DFT results

amorphous SiO2/HfO2 with an oxide layer of 75% Cs and 25% Gd by r2SCAN meta-GGA (remark: a learned potential made the glass) => added thickness 3.64 Å, energy per cation from its crystalline oxide -1.34 eV
amorphous SiO$_2$/HfO$_2$ stack with an oxide layer whose cations are 75% tantalum and 25% phosphorus by r2SCAN meta-GGA (remark: a learned potential made the glass) => added thickness 3.46 Å, energy per cation from its crystalline oxide -0.118 eV
amorphous SiO$_2$/HfO$_2$ stack with an oxide layer whose cations are 75% sodium and 25% dysprosium by r2SCAN meta-GGA (remark: a learned potential made the glass) => added thickness 1.80 Å, energy per cation from its crystalline oxide -0.958 eV
amorphous SiO$_2$/HfO$_2$ stack with an oxide layer whose cations are 50% terbium and 50% thallium by r2SCAN meta-GGA (remark: a learned potential made the glass) => added thickness 2.65 Å, energy per cation from its crystalline oxide -0.359 eV
amorphous SiO$_2$/HfO$_2$ stack with an oxide layer whose cations are 50% germanium and 50% niobium by r2SCAN meta-GGA (remark: a learned potential made the glass) => added thickness 3.09 Å, energy per cation from its crystalline oxide 0.145 eV
amorphous SiO$_2$/HfO$_2$ stack with an oxide layer whose cations are 75% tungsten and 25% tantalum by r2SCAN meta-GGA (remark: a learned potential made the glass) => added thickness 4.13 Å, energy per cation from its crystalline oxide 0.168 eV
amorphous SiO$_2$/HfO$_2$ stack with an oxide layer whose cations are 75% barium and 25% zirconium by r2SCAN meta-GGA (remark: a learned potential made the glass) => added thickness 3.02 Å, energy per cation from its crystalline oxide -1.08 eV
amorphous SiO$_2$/HfO$_2$ stack with an oxide layer whose cations are 75% aluminum and 25% polonium by r2SCAN meta-GGA (remark: a learned potential made the glass) => added thickness 2.23 Å, energy per cation from its crystalline oxide 0.273 eV
amorphous SiO2/HfO2 with an oxide layer of 75% Ba and 25% Sm by r2SCAN meta-GGA (remark: a learned potential made the glass) => added thickness 3.05 Å, energy per cation from its crystalline oxide -1.18 eV
amorphous SiO$_2$/HfO$_2$ stack with an oxide layer whose cations are 75% barium and 25% beryllium by r2SCAN meta-GGA (remark: a learned potential made the glass) => added thickness 2.60 Å, energy per cation from its crystalline oxide -1.17 eV
amorphous SiO$_2$/HfO$_2$ stack with an oxide layer whose cations are 75% gallium and 25% aluminum by r2SCAN meta-GGA (remark: a learned potential made the glass) => added thickness 2.04 Å, energy per cation from its crystalline oxide 0.319 eV
amorphous SiO2/HfO2 with an oxide layer of 50% Al and 50% Be by r2SCAN meta-GGA (remark: a learned potential made the glass) => added thickness 1.53 Å, energy per cation from its crystalline oxide 0.467 eV